In₄C₂SSe (space group I4̄, tetragonal) was studied in HSE06, where its calculated Eg (direct) equals 1.268 eV.
Ge5SiN8 (space group F-43m) (+0.75% biaxial strain in the (111) plane) was studied in HSE06, where its calculated Eg (direct) equals 3.182 eV.
Within B1WC, Ti₂HfS₆ (space group P3̄1m, trigonal) (biaxial ε∥ = -1.5%, (0001) plane) is found to have a calculated Eg (direct) of 1.570 eV.
PbZn₂O₄ (space group Fd3̄m, cubic) was studied in HSEsol+SOC, where its calculated Eg (direct) equals 1.128 eV.